compound	symmetry	case	functional	calculated widest gap near the Fermi level [eV]	calculated gap between filled and empty levels [eV]
ordered Ga₀.₂₅Al₀.₇₅P₀.₇₅Sb₀.₂₅	No. 160	-	HSE06	1.211	1.211
Ga₂S₂Te	No. 109	B on the Ga site (B_Ga), substitution level 1/12	HSE06	2.870	2.870
NaBe4As3	P4/mmm	neutral Be vacancy, 64-atom cell	HSE06	0.671	0.000
FrCuO	No. 63	F on the O site (F_O), with 8.33% fluorine	HSE06	1.683	0.000